amorphous InGaZnO4 (cooled at 3 K/ps), O atom (bonded to 2 Ga and 2 Zn; 3.75 Å from the defect) at interstitial H (charge +1; as a hydroxyl; nearest metals In at 2.5 Å, In at 2.7 Å, In at 2.7 Å, Zn at 2.7 Å and Ga at 2.7 Å) by LAK on r2SCAN geometries (remark: such values missed their lab check; a learned potential made the glass) => ¹⁷O C_Q -2.90 MHz
amorphous multicomponent oxide with In, Ga and Zn cations in a mole ratio of 3:1:2, O atom (bonded to 2 In and 1 Zn at 2.00 to 2.18 Å), quenched structure 5, no defects by LAK on r2SCAN geometries (remark: such values missed their lab check; a learned potential made the glass) => ¹⁷O C_Q 4.12 MHz